DFT results

GGA-PBE predicts that PtCo2Pd5 in Pm has a DOS within ~0.2 eV of EF of 1.048 states/eV per atom, a spin polarisation near the Fermi level of -56.69 % and a maximum site-projected spin moment of 2.087 μB.

DFT-LDA gives LaSc in No. 123 ((001) biaxial strain, ε = +1%) a DOS within ~0.2 eV of EF of 1.045 states/eV per atom and a Fermi-surface average of vF of 4.136 10⁵ m/s.

GGA-PBEsol predicts that HfScW₂Mo₂ in No. 44 has a DOS within ~0.2 eV of EF of 0.688 states/eV per atom.

WC gives a sheet of VHfS2Se2 a DOS within ~0.2 eV of EF of 0.438 states/eV per atom, a spin polarisation near the Fermi level of 75.24 % and a maximum site-projected spin moment of 1.059 μB.

GGA-PBEsol gives PtNiTe2 in R3m (+0.8% biaxial strain in the (0001) plane) a DOS within ~0.2 eV of EF of 0.510 states/eV per atom, a Fermi-surface average of vF of 6.867 10⁵ m/s, a strain energy per atom of 1.316 meV per atom and an average in-plane stress (σxx + σyy)/2 (tensile > 0) of 1.224 GPa.

SCAN predicts that NaAu₂ in No. 227 (at a pressure of 10 GPa) (remark: doubtful) has a DOS within ~0.2 eV of EF of 0.200 states/eV per atom.

GGA-PBEsol gives L11 NiCu in No. 166 (-1.6% [11̄00] uniaxial strain) (remark: doubtful) a DOS within ~0.2 eV of EF of 0.841 states/eV per atom.

r²SCAN predicts that Ti₄NbN₅ in No. 166 has a DOS within ~0.2 eV of EF of 0.398 states/eV per atom.